DFT results

Within HSE06, the (10-11) surface of Ti2Ta (P6/mmm) (9.1 Å film) (remark: doubtful: it includes the strain energy of another functional's geometry) is found to have a specific surface energy of 2.44 J m⁻².
The (100) surface plane of Sc2CuGa2 (P4/mbm, #127) (12.9 Å slab) was studied in r2SCAN, where its specific surface energy equals 1.63 J m⁻².
Within HSEsol, the (11-20) surface of MgAcReO6 (P312) (5.2 Å film) (remark: doubtful: it includes the strain energy of another functional's geometry) is found to have a specific surface energy of 0.76 J m⁻².
Within r²SCAN+rVV10, the (311) surface plane of L12 NbRh3 (3.5 Å slab) is found to have a specific surface energy of 3.20 J m⁻².
Within SOGGA, the (110) surface plane of CoB (I41/amd, #141) (4.1 Å slab) (remark: doubtful: it includes the strain energy of another functional's geometry) is found to have a specific surface energy of 2.68 J m⁻².
Within HSE06, the (11-20) surface plane of Zr2TiVN4 (R3m, #160) (4.6 Å slab) (remark: doubtful: it includes the strain energy of another functional's geometry) is found to have a specific surface energy of 2.62 J m⁻².
Within r²SCAN-L, the (110) surface plane of Sc3Pd2Zn (P4/mmm, #123) (9.3 Å slab) (remark: doubtful: it includes the strain energy of another functional's geometry) is found to have a specific surface energy of 1.26 J m⁻².
Within PBEsol, the (100) surface of KAuBr3 (C2/m) (21.5 Å film) is found to have a specific surface energy of 0.13 J m⁻².